DFT results

| Compound | Space group | System | Theory | Result |
|---|---|---|---|---|
| Gd3AlO6 | Cmc2_1 | - | r²SCAN | calculated largest eigenvalue gap in the neighborhood of the Fermi level 4.289 eV; calculated E_gap (HOMO-LUMO) 4.289 eV |
| MgScNi | P4/mmm | neutral O_i defect, 24-atom supercell, referenced to the pure elements | r²SCAN | ΔEf -4.4 eV |
| InAl6N7 | Imm2 | - | r²SCAN | lattice parameter a 3.142 Å; b-axis lattice constant 22.16 Å; unit-cell parameter c 4.444 Å |
| Cu5GaAl2 | I4/mmm | (100) surface, 10.5 Å film | r²SCAN | surface energy per unit area 1.2 J/m^2 |